First-principles data

1. SrB2S4 (Cc, monoclinic): r2SCAN meta-GGA mean electron effective mass 1.20 m_e
2. La2Pt3AlSi4 (P-4m2, tetragonal): r2SCAN meta-GGA nearest neighbours (Pt–Si) 2.44 Å, nearest neighbours (Al–Si) 2.57 Å, nearest neighbours (La–Si) 3.22 Å
3. LiPaBr4 (C2/m, monoclinic): HSE06 hybrid DFT theoretical band gap 0.91 eV
4. LaNbPO (P4/nmm, tetragonal): r2SCAN meta-GGA (remark: metallic, and in good metals electrons carry most of the heat) bulk over shear modulus 2.41, longitudinal sound speed 5.04 km/s, transverse sound speed 2.60 km/s, mean sound speed 2.91 km/s, Debye temperature 325 K, minimum lattice thermal conductivity 0.80 W/(m K)